Calculated properties

## rocksalt lead selenide, (110) surface plane, film thickness 8.8 Å
rVV10 results
calculated bandgap: 1.0 eV
experimental value: bulk PbSe (halite, Fm-3m): band gap = 0.27 eV

## HfZrC2 [R-3m], (11-20) surface, 8.3 Å film
PBE results
average nearest-neighbor distance: 2.253 Å
slab thickness between the outermost nuclei: 6.486 Å
minimum interatomic distance: 2.184 Å

## wurtzite CdO [P63mc], (10-10) surface, 15.5 Å film
LDA results
ionization potential: 5.9 eV

## WTaSe4 [P-6m2, No. 187], neutral Se monovacancy (V_Se) (next to 3 W), vs. pure elements, 24 atoms/cell
rev-vdW-DF2 results
defect formation energy: 3.5 eV

## hafnium silicon selenide [Pmmn, No. 59], neutral Se interstitial (Se_i), in-plane strain: -1% biaxial, plane: (100), cell size: 24 atoms, μi = μi(pure element)
r2SCAN+rVV10 results
remark: doubtful: it includes the strain energy of another functional's geometry
defect formation energy: 6.3 eV

## stishovite (silica), N replacing O (N_O), doped with 12.5% nitrogen
LDA results
unit-cell edge length a: 4.182 Å
unit-cell edge length c: 2.692 Å
doped-site bond distance d_avg, averaged over the 3 nearest neighbours: 1.793 Å
relative change in mean atomic volume: 1.653 %

## tungsten mononitride [P63mc, No. 186], (10-10) surface plane, film thickness 7.5 Å
PET-OMat-S (machine-learned potential) results
remark: doubtful: the cells may differ in a second way, such as a distortion that only some of them made, so their differences needn't come from the stated change
γ_surf: 1.2 J/m^2

## β-sodium disulfide
PBEsol results
calculated widest DOS gap near the Fermi level EF: 1.175 eV
calculated energy separation between the highest filled and lowest empty states: 1.175 eV